First-principles data

With DFT-r2SCAN, we obtain for wurtzite-structure GaN with 16.7% of its cation sites occupied by In ((0001) film at -2% biaxial strain, one quasi-random Ga40In8N48 cell, lowest unconstrained path found for polarization reversal in 48 formula units) (remark: not checked against measurements) a ΔEsw (switching barrier) of 121.5 meV per formula unit.
Calculations on the Si(OSiH3)3-OH + H2O Si-O bond-cleavage step in water with NH4⁺ help, on a cluster model of SiO2 (3 further explicit waters, etchant at 1 mol/L, associative path) with ωB97M-V/SMD//B3LYP-D4 (remark: this method missed its lab check; in ωB97M-V/SMD it lies below a neighboring minimum, so is no barrier from that side) yield a G(TS2) − G(separated reactants) for Si–O bond breaking with H transfer at 25 °C of 84.0 kJ mol⁻¹.
With DFT-r2SCAN, we obtain for a suspended (010)-oriented film, 1.45 nm in thickness, of platinum silicide in Pnma (8 atomic layers, 300 K, current along [100]) (remark: not checked against measurements) a ballistic conductance per unit width of 8.07 G₀/nm, an area-specific ballistic conductance G_bal/A of 0.433 ×10¹⁵ S/m², a per-area ballistic conductance ratio (G/A)/(G/A)_bulk of 0.948 and a conductivity relative to bulk at the same constant relaxation time of 0.597.
Calculations on the reaction Mg-O + HF → Mg-F + H-O of one molecule with one Mg-O bond in CaMgSi2O6 with an amorphous structure (mean over 3 typical bonds) with rev-vdW-DF2 on r2SCAN+rVV10 geometries (remark: the same calculation in r2SCAN+rVV10 missed its lab check on reaction energies; a learned potential made the glass; the search is unsure in glasses with a metal; many such bonds gave no path; at some sites the attacked bond doesn't fully break) yield a net reaction energy E_rxn (reference: molecule in vacuum and empty glass matrix, negative values favorable) of -0.32 eV.
With PBEsol ΔSCF on r2SCAN+rVV10 geometries, we obtain for a surface O atom (bonded to H and 3 La; 0.3 Å below the adsorbate-free surface's top heavy atom; one of 2 alike) beside reacted SiCl4 (split into Cl3Si (on O) and Cl (on La)) on hydroxyl-terminated hexagonal La2O3(0001) with a surface OH density of 10.0 nm⁻² (coverage 0.83 per nm²) (remark: its lab check passed, but had no case like this; one of several forms of this termination; the surface is metastable, as it has a lower form; other products may be lower; a little less sure, as it converged slowly) an O 1s binding energy (referenced to the vacuum level of the adsorbate-free surface, calibrated to one measured line) of 534.24 eV.
Calculations on an O atom (bonded to 2 Ga and 1 Zn; 3.25 Å from the defect) at an O vacancy (charge 0; the missing O was bonded to 1 Ga and 3 Zn; nearest metals Zn at 1.5 Å, Ga at 2.2 Å, Zn at 2.4 Å, Zn at 2.6 Å and Ga at 3.1 Å) in amorphous In-Ga-Zn oxide (In:Ga:Zn = 1:3:6) with LAK on r2SCAN geometries (remark: such values missed their lab check; a learned potential made the glass; it may ionize in a larger cell) yield an electric quadrupole coupling constant C_Q of the O-17 nucleus of 5.76 MHz.
With r2SCAN ΔSCF on r2SCAN+rVV10 geometries, we obtain for a surface Co atom (bonded to H and 9 Co; 0.1 Å above the adsorbate-free surface's top heavy atom) beside intact adsorbed SiH(NMe2)3 on clean (0001) surface of cobalt (coverage 1.19 per nm²) (remark: its lab check passed, but had no case like this; at best metastable, as a reacted form is lower; about the mean of a spin-split line) a Co 2p3/2 binding energy shift relative to the substrate peak of -0.11 eV, a Co 2p3/2 BE shift from the substrate line (initial-state part only) of -0.23 eV and a screening component of the substrate-referenced cobalt 2p3/2 binding-energy shift of 0.12 eV.
Calculations on O vacancy decorated with 2 H atoms near the amorphous HfO2/amorphous SiO2 interface (5.5 Å into the amorphous SiO2 from interface 1) with DFT-r2SCAN (remark: one site in one model; not checked against measurements) yield a binding energy (positive if bound) relative to 2 separate atoms of interstitial H 4.0 Å into the amorphous SiO2, Fermi level at mid-gap of amorphous HfO2 of 1.50 eV and an E_bind (>0 if bound) with respect to 2 separate H_i at 4.0 Å inside a-SiO2, EF at the a-HfO2 conduction-band minimum of -0.65 eV.
With transition-state theory on rev-vdW-DF2//r2SCAN+rVV10, we obtain for the ligand transfer F* + Al(C2H5)3 → C2H5* + AlF(C2H5)2, which hands C2H5 to a top Si atom (originally bonded to 3 O and 1 F) on (101) surface of α-cristobalite SiO2 with 4.9 F/nm² (1.63 nm² cell) (remark: r2SCAN+rVV10 missed its lab check on barriers; a higher saddle may lie on the way) a lg(k/s⁻¹) at 150 °C, reactant already adsorbed of 2.4, a lg(k/s⁻¹) at 250 °C, reactant already adsorbed of 4.1 and a lg(k/s⁻¹) at 350 °C, reactant already adsorbed of 5.3.
With rev-vdW-DF2, we obtain for an ordered monolayer of the thiol C12H10S (R-SH → RS* + H*, R = biphenyl-4-yl, H* on a surface anion) on clean (10-10) facet of GaN (3.04 molecules per nm², 1 per cell) (remark: this kind of calculation missed its lab check) a film thickness from the topmost atom of the uncoated substrate to the topmost atom of the monolayer, ignoring hydrogen of 7.6 Å.
With LAK on r2SCAN geometries, we obtain for an O atom (bonded to 4 Ga at 1.97 to 2.06 Å) in a-InGaO (In:Ga = 1:2) (defect-free, quenched sample 5) (remark: such values missed their lab check; a learned potential made the glass) an electric quadrupole coupling constant C_Q of the O-17 nucleus of 2.11 MHz.
Calculations on HCHO on the (110) surface of molybdenum precovered with 3.6 PF3 species per nm² (1.12 nm² cell) with RPBE//rev-vdW-DF2 (remark: the same calculation in rev-vdW-DF2 missed its lab check on clean surfaces) yield an adsorbate binding energy (negative = attractive) of -1.59 eV and a weakening of adsorption relative to the clean surface (positive if weaker) of -0.02 eV.